DFT results

| Formula | Symmetry | Theory | Computed smallest direct gap from G0W0 with spin-orbit coupling [eV] | Smallest vertical gap minus band gap by single-shot GW including spin-orbit effects [eV] |
|---|---|---|---|---|
| BeGeAs2 | I-42d | G0W0@r2SCAN (with r2SCAN's spin-orbit coupling added) | 1.80 | 0.37 |
| Zn3Mg9As4Te6 | P3m1, trigonal | G0W0@r2SCAN (with r2SCAN's spin-orbit coupling added) | 1.66 | 0.18 |